DFT results

crystal & symmetry & method & result \\
\hline
CuZn$_{3}$W$_{4}$O$_{16}$ & P2 & r2SCAN+U & field gradient Vzz (Cu) 26.7 ×10²¹ V/m²; field gradient's asymmetry (Cu) 0.10; quadrupole coupling size (Cu) 142 MHz; highest NQR line (Cu) 71.3 MHz \\
C$_{18}$H$_{10}$Cl$_{2}$O$_{2}$S$_{2}$ & P$\bar{1}$ & r2SCAN+rVV10 & electrons per atom (filled shells, C 2p) 2.6; band centre from the valence band top (filled shells, C 2p) -5.20 eV; electrons per atom (filled shells, H 1s) 0.7; band centre from the valence band top (filled shells, H 1s) -5.45 eV; electrons per atom (filled shells, O 2p) 4.5; band centre from the valence band top (filled shells, O 2p) -3.71 eV \\